DFT results

When Fe3Ir (P4/mmm, No. 123) is calculated with PET-OMat-S (machine-learned potential), the shear modulus (Hill average) is 85.91 GPa, the Young's modulus (Hill average) is 222.5 GPa, the elastic constant C11 is 316.6 GPa, the elastic constant C12 is 76.61 GPa, the elastic constant C13 is 144.7 GPa and the elastic constant C33 is 261.1 GPa.

We ran r2SCAN on Cs4CuKO2Se (P4/mmm, No. 123) and found that its shear modulus (Hill average) is 8.14 GPa, its Young's modulus (Hill average) is 21.72 GPa, its elastic constant C11 is 38.30 GPa, its elastic constant C12 is 9.71 GPa and its elastic constant C13 is 13.38 GPa.

When BaGa2GeO6 (R-3, No. 148) is calculated with PBEsol, the shear modulus (Hill average) is 50.84 GPa, the Young's modulus (Hill average) is 132.4 GPa, the elastic constant C11 is 257.8 GPa, the elastic constant C12 is 88.57 GPa and the elastic constant C13 is 40.53 GPa.

We ran PET-OMat-S (machine-learned potential) on Co2Ti (C2/m, No. 12) and found that its shear modulus (Hill average) is 70.29 GPa, its Young's modulus (Hill average) is 185.5 GPa, its Poisson's ratio (Hill average) is 0.320, its longitudinal speed of sound in a polycrystal is 5.901 km/s, its transverse speed of sound in a polycrystal is 3.038 km/s and its elastic Debye temperature is 441.8 K.

When ordered In0.375Al0.625As0.375Sb0.625 (R3m, No. 160) (on the lattice of Ga3Al5As3Sb5) is calculated with PET-OMat-S (machine-learned potential), the shear modulus (Hill average) is 24.33 GPa, the Young's modulus (Hill average) is 65.06 GPa, the elastic constant C11 is 101.5 GPa, the elastic constant C12 is 49.47 GPa, the elastic constant C13 is 45.57 GPa and the elastic constant C33 is 115.8 GPa.

We ran SevenNet-l3i5 (machine-learned potential) on Cd4MnRh2 (P4/mmm, No. 123) and found that its shear modulus (Hill average) is 21.31 GPa, its Young's modulus (Hill average) is 59.12 GPa, its elastic constant C11 is 127.1 GPa, its elastic constant C12 is 48.48 GPa, its elastic constant C13 is 84.64 GPa and its elastic constant C33 is 101.9 GPa.

We ran PET-MAD-S 1.6 (machine-learned potential) on Ru4PdGa5 (P4/mmm) and found that its shear modulus (Hill average) is 77.00 GPa, its Young's modulus (Hill average) is 201.8 GPa, its elastic constant C11 is 269.2 GPa, its elastic constant C12 is 141.6 GPa, its elastic constant C13 is 121.8 GPa and its elastic constant C33 is 285.2 GPa.

We ran PET-OMAD-S (machine-learned potential) on MgAg2GeTe4 (Ama2) and found that its shear modulus (Hill average) is 13.92 GPa, its Young's modulus (Hill average) is 37.65 GPa, its highest zone-centre vibration of the computed cell is 256.8 cm⁻¹, its energy relative to the I-42m order is -1.527 meV/atom, its Poisson's ratio (Hill average) is 0.352 and its longitudinal speed of sound in a polycrystal is 3.338 km/s.

We ran MACE-MPA-0 (machine-learned potential) on IrSn (R-3m, No. 166) and found that its shear modulus (Hill average) is 36.43 GPa, its Young's modulus (Hill average) is 101.8 GPa, its energy relative to the P63/mmc structure is 300.2 meV/atom, its Poisson's ratio (Hill average) is 0.398, its longitudinal speed of sound in a polycrystal is 3.874 km/s and its transverse speed of sound in a polycrystal is 1.596 km/s.

We ran PBEsol on GaSe2Te2TlZn (C2, No. 5) and found that its shear modulus (Hill average) is 17.45 GPa, its Young's modulus (Hill average) is 44.37 GPa, its Poisson's ratio (Hill average) is 0.271, its longitudinal speed of sound in a polycrystal is 2.999 km/s and its transverse speed of sound in a polycrystal is 1.680 km/s.

When Al2F3 (C2/m, No. 12) is calculated with PET-MAD-S 1.6 (machine-learned potential), the shear modulus (Hill average) is 20.81 GPa, the Young's modulus (Hill average) is 53.37 GPa, the Poisson's ratio (Hill average) is 0.283, the longitudinal speed of sound in a polycrystal is 5.719 km/s, the transverse speed of sound in a polycrystal is 3.147 km/s and the elastic Debye temperature is 401.9 K.

We ran PBEsol on BaBiCdH (P4/nmm, No. 129) (remark: doubtful: differences from other cells or methods may come from unequal k-meshes, smearings or other settings) and found that its shear modulus (Hill average) is 18.03 GPa, its Young's modulus (Hill average) is 46.37 GPa and its elastic constant C44 is 16.51 GPa.